## Cs2NH5(010) surface (#8), 6.6 Å thin film
r2SCAN results
conduction band minimum below the vacuum level: 0.53 eV

## InGaSe2 (#51), point defect Cd_In, on 1 of 8 sublattice sites
vdW-DF-C09 results
remark: doubtful
net magnetic moment of the simulation cell (spin only): 0.000 Bohr magnetons
maximum spin magnetic moment on a single atom: 0.000 Bohr magnetons

## RuCu2Al3(101) surface (#123), 14.2 Å thin film
r2SCAN+rVV10 results
density of states within about 0.2 eV of the Fermi energy: 0.296 states/eV per atom

## ZrSn3S5Te3 (#156), point defect As_S (site 1 of 5), on 1 of 15 sublattice sites
HSE06+D3(BJ) results
ΔE_sub: 1.19 eV

## SrPb3Cu2O4F4 (#38)
r2SCAN results
density: 7.763 g/cc
avg. NN distance rNN: 2.268 Å
lattice parameter a: 5.611 Å
lattice parameter b: 5.619 Å
unit-cell parameter c: 13.25 Å
average distance between Sr and its 8 nearest neighbours: 2.557 Å

## Sc2HfIn (P4/mmm), Lu substituting for Sc, 1 in 16
r2SCAN results
density of states within about 0.4 eV of the Fermi energy: 0.914 states/eV per atom

## Co5Ga4Ge (#123)
PBEsol results
density of states within about 0.2 eV of the Fermi energy: 0.551 states/eV per atom
spin polarisation of the electronic states near the Fermi level: 30.23 %
Voigt–Reuss–Hill shear modulus: 62.97 GPa
VRH Young's modulus: 170.5 GPa
elastic modulus C11: 244.8 GPa
elastic modulus C12: 167.9 GPa

## rocksalt indium monoarsenide, point defect Te_As, on 1 of 16 sublattice sites
mBEEF results
remark: doubtful
density of states within about 0.4 eV of the Fermi energy: 0.541 states/eV per atom